Simulation summary

Task: estimate the r²SCAN+SOC result for a (001)-oriented surface of CePtZn in Pnma (4.0 Å film).
Answer: E_vac − EF 3.3 eV